{"compound": "GePtSm", "space_group": "#62", "method": "DFT-r2SCAN", "plasma energy ħω_p [eV]": 3.72, "RMS Fermi velocity [×10⁵ m/s]": 4.77, "product of electrical resistivity ρ and carrier mean free path λ [×10⁻¹⁶ Ω m²]": 18.2, "minimum plasma frequency [eV]": 3.11, "highest plasma frequency ω_p in any direction [eV]": 4.59, "ρλ along the most favorable axis [×10⁻¹⁶ Ω m²]": 11.9}